* InGaZnO$_{4}$ (amorphous, quench rate = 270 K/ps), Zn atom (bonded to 5 O; to 4 O without the defect; 2.58 Å from the defect) at interstitial H (charge -1; as a hydroxyl; nearest metals Ga at 2.6 Å, Zn at 2.6 Å, Ga at 2.7 Å, Zn at 2.7 Å and In at 3.0 Å): r²SCAN (remark: such values missed their lab check; a learned potential made the glass; it may ionize in a larger cell; metals trap two of the electrons, and in HSE06 such forms are almost never as stable as charge +1; includes a lasting rearrangement of the glass) quadrupole coupling C_Q of ⁶⁷Zn -21.1 MHz, field-gradient asymmetry η 0.86